With r2SCAN meta-GGA, we obtain for a neutral H interstitial in SrMgAg5 in I-4m2 (28-atom cell, from the pure elements) an E<sub>form</sub> of 0.21 eV.
Calculations on neutral Te<sub>i</sub> in Pb<sub>2</sub>SnSeTe<sub>2</sub> in P3m1, trigonal (relative to the pure elements, supercell of 24 atoms) with GGA-PBEsol yield an E<sub>form</sub> of 2.57 eV.
Calculations on neutral In<sub>Rh</sub> in RhPd<sub>2</sub>In<sub>4</sub> in I4/mmm, tetragonal (relative to the pure elements, supercell of 28 atoms) with optB88-vdW (remark: doubtful: it includes the strain energy of another functional's geometry) yield an E<sub>form</sub> of 2.38 eV.
Calculations on neutral V<sub>Sb</sub> (8-fold site) in LaCoSb<sub>2</sub> in P4/nmm, tetragonal (relative to the pure elements, supercell of 32 atoms) with PET-OMat-S (machine-learned potential) yield an E<sub>form</sub> of 1.06 eV.
With HSE06 hybrid DFT, we obtain for a neutral Au-on-Ca antisite in Ca3YAu4 in Im-3m (32-atom cell, from the pure elements) (remark: doubtful: it includes the strain energy of another functional's geometry) an E<sub>form</sub> of 1.03 eV.
With PET-MAD-S 1.6 (machine-learned potential), we obtain for neutral V<sub>Cd</sub> (site 2 of 3) in Mg<sub>2</sub>Cd<sub>3</sub>Zn<sub>3</sub>S<sub>8</sub> in Pm, monoclinic (relative to the pure elements, supercell of 32 atoms) an E<sub>form</sub> of 4.41 eV.
With GGA-PBEsol, we obtain for neutral V<sub>Si</sub> (site 2 of 2) in a sheet of SiAs<sub>2</sub> (silicon diarsenide) (arsenic-rich, 48 atoms/cell) an E<sub>form</sub> of 1.93 eV.
Calculations on neutral V<sub>Zn</sub> (site 1 of 2) in Mg<sub>3</sub>Zn<sub>3</sub>S<sub>5</sub>Se in Cm, monoclinic (relative to the pure elements, supercell of 36 atoms) with SCAN (remark: doubtful: it includes the strain energy of another functional's geometry) yield an E<sub>form</sub> of 4.68 eV.